Simulation summary

Formula  Space group  Case  Theory  Remark  Result
bare Cu(111)  -  surface Cu atom (bonded to 9 Cu, and to Al of the adsorbate; level with the adsorbate-free surface's top heavy atom; one of 3 alike) beside the adsorbed product of the step AlMe2* → AlMe* + Me* (earlier: AlMe3 monomer dissociates at its bond to Me), coverage 1.14 per nm²  r²SCAN on r²SCAN+rVV10 geometries  the product may have lower forms  Cu Bader charge (ground state) -0.34 e; final-state Bader charge of Cu, including the core-hole charge 0.18 e; highest minus lowest initial-state Cu 2p3/2 core-level shift (CLS) among like atoms 0.11 eV
cuprite (copper(I) oxide)  -  Cl_O-Na_Cu complex, charge state +1  DFT (r2SCAN)  -  Bader charge on a single Cu atom at 3.6 Å from the defect centre 0.55 e; Bader charge on a single Cu atom at 4.6 Å from the defect centre 0.55 e; Bader charge on a single Cu atom at 4.7 Å from the defect centre 0.55 e; average partial charge from Bader analysis of 2 copper atoms 4.8 Å away from the defect center 0.56 e; Bader charge on a single Cu atom at 5.9 Å from the defect centre 0.57 e
TiSi  Pnma  Cu migration by the vacancy mechanism, on Ti's site, paired with a vacancy of Ti, axes b < c < a  DFT (r2SCAN)  -  q_Bader(Cu) at the transition state 0.05 e; m_Cu at the TS 0 μ_B; relaxation volume at the saddle point 3.3 Å^3; closest Cu-Si contact in the saddle-point configuration 2.45 angstrom; closest Cu-Ti contact in the saddle-point configuration 2.90 angstrom
platinum dialuminide (PtAl2)  #225  point defect Cu_Pt  DFT (r2SCAN)  -  Cu Bader charge -2.95 e; Cu magnetic moment 0 μ_B; trace of the relaxation volume tensor -3.8 Å^3; minimum Cu-Al distance 2.51 angstrom
rhodium silicide (RhSi)  #62  point defect Cu_Si  DFT (r2SCAN)  -  Cu Bader charge 0.08 e; Cu magnetic moment 0 μ_B; trace of the relaxation volume tensor 0.3 Å^3; minimum Cu-Si distance 2.50 angstrom; minimum Cu-Rh distance 2.52 angstrom